First-principles data

At the PBE+D3(BJ) level, Bi2SbSe3 (space group P3m1) (biaxially strained by +1% in the (0001) plane) shows a ΔE vs. the undeformed cell of 1.392 meV atom⁻¹ and an avg. in-plane stress (+ = tension) of 0.787 GPa.
At the GFN1-xTB (tight binding) level, ordered AlP0.5As0.5 (space group R3m) (-1% strain applied along the [1-100] axis) shows a ΔE vs. the undeformed cell of 0.616 meV atom⁻¹ and a uniaxial tensile stress (negative in compression) of -0.913 GPa.